First-principles data

r²SCAN with HSE06 band edges run on Mg₂SnGeP₄ (space group I4̄), Ge_Sn center, in the growth that favours it most finished: formation energy (E_F = E_g/2) = 0.08 eV
r²SCAN with HSE06 band edges run on Cu2ZnSnS4 (space group Pmn21), Zn on Sn's site, in the growth that favours it most finished: formation energy (E_F = E_g/2) = 1.41 eV
r²SCAN+rVV10 with HSE06 band edges run on CdZn₄Te₄S (space group Imm2), Zn-site vanadium, site 4d at 0 0.41 0.05, in the growth that favours it most (remark: further charges may be stable) finished: formation energy (E_F = E_g/2) = 1.48 eV
r²SCAN with HSE06 band edges run on NaErS2 (space group R-3m, #166), Ho incorporated on the Na sublattice, at the chemical potential limit most favorable to the defect (remark: further charges may be stable) finished: formation energy (E_F = E_g/2) = -1.96 eV
r²SCAN with HSE06 band edges run on RbH₂I₃O₉ (space group P1), Cl_O center, site 1a at 0.0 0.58 0.06, in equilibrium with the phases into which the crystal would decompose finished: formation energy (E_F = E_g/2) = 2.55 eV
r²SCAN with HSE06 band edges run on Ba₅Re₃O₁₅Cl (space group P6₃cm), Clᵢ center, in the growth that favours it most finished: formation energy (E_F = E_g/2) = 2.52 eV
r²SCAN with HSE06 band edges run on K₂Zr(BO₃)₂ (space group R3̄m), Zrᵢ center, in the growth that favours it most (remark: further charges may be stable) finished: formation energy (E_F = E_g/2) = 5.37 eV
r²SCAN+rVV10 with HSE06 band edges run on Hg₂GeSiAs₄ (space group I4̄), V_As center, in the growth that favours it most (remark: further charges may be stable) finished: formation energy (E_F = E_g/2) = 1.48 eV
r²SCAN with HSE06 band edges run on ZnRh₂Se₄ (zinc rhodium selenide) (space group Fd3̄m), Seᵢ center, in the growth that favours it most (remark: further charges may be stable) finished: formation energy (E_F = E_g/2) = 2.65 eV
r²SCAN with HSE06 band edges run on skutterudite cobalt triarsenide (space group Im3̄), Ge_As center, in the growth that favours it most finished: formation energy (E_F = E_g/2) = -0.40 eV
r²SCAN with HSE06 band edges run on α-cuprous aluminum tetrachloride, Clᵢ center, in the growth that favours it most (remark: further charges may be stable) finished: formation energy (E_F = E_g/2) = 0.91 eV
r²SCAN+rVV10 with HSE06 band edges run on MgSnSb2 (space group I-42d), Mg on Sn's site, in the growth that favours it most (remark: further charges may be stable) finished: formation energy (E_F = E_g/2) = 1.01 eV